First-principles data

HfPdFeGa [I-4m2] (+3.6% shear deformation between [001] and [110]) was studied in PBEsol, where its mean NN distance equals 2.632 angstrom, its shortest Ga–neighbor distance in the first coordination shell equals 2.620 angstrom and its first-shell Ga bond distance (max.) equals 2.727 angstrom. Experimentally, unstrained Y2O3 (Ia-3) has an electronic permittivity of 3.64. Experimentally, unstrained Y2O3 (cubic, Ia-3) has a refractive index of 1.93 (at 589 nm). yttrium oxide [Pbca] (at the lattice parameters of In2O3) was studied in PBEsol, where its min. optical phonon freq. at Γ (imag. as negative) equals 55.10 cm-1, its direction-averaged optical dielectric constant equals 4.420 and its isotropically averaged refractive index n(λ → ∞) equals 2.102. ScAl3N4 [Amm2] (C2 ordered phase) was studied in HSE06, where its calculated band-gap energy equals 4.2 eV. Within r2SCAN, Ge3SeSTe [C2/c] is found to have a crystallographic density Dx of 5.505 g/cm3, a mean NN distance of 2.735 angstrom, a unit-cell parameter a of 6.943 angstrom, a length of lattice vector b of 12.05 angstrom, a unit-cell edge length c of 7.001 angstrom and an angle β between the conventional lattice vectors a and c of 109.9 deg. Hf5NbCo4 [P4/mmm] was studied in PET-OMat-S (machine-learned potential) (remark: without LO-TO splitting), where its highest-frequency Γ mode without LO–TO splitting equals 200 cm-1. Ni3Pt5Si4 [C2] was studied in r2SCAN, where its density of states within about 0.4 eV of the Fermi energy equals 0.369 states/eV per atom and its energy difference ΔE with respect to the I-42m arrangement having 75% dissimilar-atom pairs equals 22.05 meV atom⁻¹. Within r2SCAN, In2Al4As5P [P3m1] is found to have a volume per atom of 24 Å^3/atom. K3Na2AuO2Te [P-4m2] was studied in r2SCAN+D3(BJ)-ATM, where its calculated band-gap energy equals 1.8 eV. Within HSE06, Ta2MnFeIr2Al2 [P-4m2] is found to have a volume per atom of 14 Å^3/atom. Hf2TaNbS8 [P3m1] was studied in rVV10, where its density of states within about 0.4 eV of the Fermi energy equals 0.369 states/eV per atom, its G_Hill equals 27.69 GPa, its isotropic Young's modulus in the Voigt–Reuss–Hill (VRH) scheme equals 68.38 GPa, its C11 equals 141.1 GPa, its C12 equals 31.12 GPa and its C13 equals 12.26 GPa. PbHfS3 [Pm-3m] was studied in r2SCAN50, where its calculated band-gap energy equals 3.8 eV. PuIr2Si2 [P4/nmm] (uniaxial strain ε = +1.5% along [110]) was studied in MACE-MPA-0 (machine-learned potential) (remark: not the ground state), where its volume per atom equals 17 Å^3/atom. Within vdW-DF-cx, CaGeTe2 [P4/mmm] is found to have an enthalpy of formation of -0.9 eV atom⁻¹. Within HSE12+SOC, Ca2Al3Ga5 [Amm2] is found to have a density of states within about 0.2 eV of the Fermi energy of 0.189 states/eV per atom. VCu2 [Immm] was studied in r2SCAN, where its volume per atom equals 12 Å^3/atom. Within r2SCAN, Ga2STe2 [Imm2] (under biaxial strain of +1.5% in the (100) plane, other dimensions fixed) is found to have a mh* (harmonic average over directions) of 0.453 m₀, an energy relative to the unstrained structure of 2.564 meV atom⁻¹ and an avg. in-plane stress (+ = tension) of 0.983 GPa.